First-principles data

amorphous InGaZnO$_{4}$ with a low mass density of 5.53 g cm⁻³, O atom (of a hydroxyl; neighbours Ga at 1.92 Å (which has 4 O), Zn at 1.96 Å (4 O), Zn at 2.39 Å (5 O); H at 0.974 Å; 0.97 Å from the defect) at interstitial H (charge +1; as a hydroxyl; nearest metals Zn at 2.3 Å, Ga at 2.4 Å, Zn at 2.8 Å, Zn at 2.9 Å and Zn at 3.1 Å) / r2SCAN ΔSCF (remark: a learned potential made the glass; without the cell's charged background, about 0.2 eV higher per unit of positive charge) / core-level O 1s binding-energy shift (relative to its element's mean in the defect-free film) 2.08 eV